Computed values

- lead sulfide (PbS), nanosheet, on the lattice of PbSe: HSE06@PBE electron affinity 2.91 eV
- ScSb3Se2Te4, nanosheet, +4.8% uniaxial strain in its plane, at right angles to a shortest lattice vector, other dimensions held: DFT (PBEsol) (remark: doubtful) electron affinity 4.35 eV
- In2SeS, sheet, -1.2% biaxial strain in its plane: DFT (PBEsol) (remark: doubtful) electron affinity 4.40 eV
- SnGeSe4, nanosheet: DFT (PBE) electron affinity 5.55 eV
- boron nitride (BN), nanosheet: SCAN electron affinity 0.83 eV
- W3MoS7Te, nanosheet, -1.2% biaxial strain in its plane: revTPSS (remark: doubtful) electron affinity 3.54 eV
- tin diselenide (SnSe2), nanosheet: SCAN electron affinity 5.21 eV
- Sb2SeTe2, nanosheet, +4.8% biaxial strain in its plane: HSE06 hybrid DFT electron affinity 5.11 eV
- manganese(II) chloride (MnCl2), nanosheet: revPBE (remark: not the ground state) electron affinity 4.21 eV
- indium monoselenide (InSe), nanosheet: HSE06@PBE electron affinity 3.36 eV
- HfSnSe4, nanosheet: HSE06 hybrid DFT (remark: doubtful: the step to a band edge, which was taken from another method's bands, may not hold here) electron affinity 6.13 eV
- BiSbSe3, nanosheet: vdW-DF-cx (remark: doubtful) electron affinity 4.92 eV
- Mo3S5Te, nanosheet, +1% biaxial strain in its plane: DFT (PBEsol) (remark: doubtful) electron affinity 3.74 eV
- GeS, sheet, +1.2% uniaxial strain in its plane, at right angles to a shortest lattice vector: HSEsol electron affinity 3.13 eV
- Ga2SeS, sheet: PBE+D3(BJ) (remark: doubtful) electron affinity 3.87 eV
- Zr2SSe3, sheet: HSE06 hybrid DFT electron affinity 4.93 eV
- GeSb2Se4, sheet, -2% uniaxial strain in its plane, at right angles to a shortest lattice vector: DFT (PBE) (remark: doubtful) electron affinity 4.65 eV
- In3GaS4, nanosheet: DFT (PBE) (remark: doubtful) electron affinity 4.67 eV
- BiSb3Se4Te2, nanosheet, +0.8% biaxial strain in its plane: DFT (PBE) electron affinity 4.87 eV
- NbOBrI, nanosheet, +1.5% biaxial strain in its plane: DFT (PBE) electron affinity 4.43 eV
- InSbSTe2, sheet, on the lattice of BiSbSTe2: HSE06 hybrid DFT (remark: doubtful) electron affinity 4.98 eV
- AuHO2, nanosheet, +0.75% uniaxial strain along a shortest lattice vector: DFT-LDA (remark: doubtful) electron affinity 4.99 eV
- CdSn3O4, sheet: r2SCAN meta-GGA (remark: doubtful) electron affinity 3.76 eV
- HfSn2S5Se, nanosheet, +2.4% biaxial strain in its plane: WC electron affinity 5.75 eV
- SnPt4Se10, sheet, +1% biaxial strain in its plane: DFT (PBEsol) electron affinity 4.46 eV
- chromium(III) oxychloride (CrOCl), nanosheet: WC electron affinity 4.84 eV
- Bi3SbS6, nanosheet: PBEsol+D3(BJ) (remark: doubtful) electron affinity 5.17 eV
- cadmium selenide (CdSe), nanosheet: HSE06 hybrid DFT electron affinity 4.41 eV
- tungsten ditelluride (WTe2), nanosheet, +0.75% biaxial strain in its plane: DFT (PBE) electron affinity 3.73 eV
- Hf2TeSeS2, nanosheet, +1% biaxial strain in its plane: WC electron affinity 4.92 eV
- Sn2SeTe, sheet: RPBE electron affinity 3.35 eV
- indium monotelluride (InTe), nanosheet, on the lattice of InSe: DFT (PBE) electron affinity 3.80 eV